Simulation summary

Task: estimate the AFQMC on cohesion (with the RPA's size correction) result for CGa3N3Si (space group Pm).
Answer: AFQMC cohesive energy 5.093 eV/atom and proportion of the cohesion energy arising from correlation effects 41 %